DFT results

Task: estimate the TASK result for tetragonal Ag2MgGeSe4 [No. 121] (using the MgAg2SnSe4 cell parameters).
Answer: computed minimum vertical band gap 1.145 eV

Q: What does DFT (PBEsol) give for chalcopyrite CuGaSe2 [I-42d] (+1.6% uniaxial strain along [100], other dimensions held) (remark: doubtful: the gap is so narrow that the bands may be crossed or inverted)?
A: The computed minimum vertical band gap is 0.050 eV.
In the lab, unstrained CuGaSe2 (chalcopyrite, I-42d) shows a band gap of 1.68 eV.

Task: estimate the HSE06 hybrid DFT result for Cd6Te5Se [Cm] (+2.25% biaxial strain in the (010) plane).
Answer: computed minimum vertical band gap 1.142 eV, elastic strain energy 7.029 meV/atom and average in-plane stress (tensile positive) 1.462 GPa

Task: estimate the HISS result for MgCd2Hg2Se5 [I-4m2] (-3.6% uniaxial strain along [110], other dimensions held).
Answer: computed minimum vertical band gap 1.314 eV, elastic strain energy 7.987 meV/atom and uniaxial stress (tension positive) -2.556 GPa

Task: estimate the EV93 result for Li2MgC2O6 [R-3m].
Answer: computed minimum vertical band gap 3.685 eV

Task: estimate the DD-RSH-CAM result for BeGePAs [I212121].
Answer: computed minimum vertical band gap 1.745 eV

Task: estimate the HSE06 hybrid DFT result for B3 zinc monoxide (uniaxial strain ε = -0.8% along [110]).
Answer: computed minimum vertical band gap 2.366 eV, elastic strain energy 0.308 meV/atom and uniaxial stress (tension positive) -1.031 GPa
Measurements on unstrained ZnO (zinc blende, F-43m) find a band gap of 3.27 eV.

Task: estimate the DFT (PBEsol) result for rhombohedral Al5Ga2P4As3 [No. 160].
Answer: computed minimum vertical band gap 1.333 eV

Task: estimate the optB88-vdW result for monoclinic Mg6S5Te [No. 8].
Answer: computed minimum vertical band gap 1.803 eV

Task: estimate the HSE06+D3 result for tetragonal AgH4MoNSe4 [No. 82].
Answer: computed minimum vertical band gap 1.927 eV

Task: estimate the HSE06 hybrid DFT result for orthorhombic CdHgMgS3 [No. 44] (using the MgHgZnS3 cell parameters).
Answer: computed minimum vertical band gap 2.241 eV

Task: estimate the LDA (VWN) result for ScInAlN3 [P-3m1].
Answer: computed minimum vertical band gap 1.301 eV

Task: estimate the rVV10 result for monoclinic iodine(I) bromide [No. 14].
Answer: computed minimum vertical band gap 1.198 eV

Task: estimate the HSE06 hybrid DFT result for Mg3Zn2Te5 [I-4m2].
Answer: computed minimum vertical band gap 2.632 eV

Q: What does DD-r²SCANH give for tetragonal AgYBa2O4 [No. 123]?
A: The computed minimum vertical band gap is 4.002 eV.

Task: estimate the r²SCAN+D3(BJ)-ATM result for tetragonal CdCu2GeTe4 [No. 121] (uniaxial strain ε = +1.6% along [001]) (remark: doubtful: the gap is so narrow that the bands may be crossed or inverted).
Answer: computed minimum vertical band gap 0.164 eV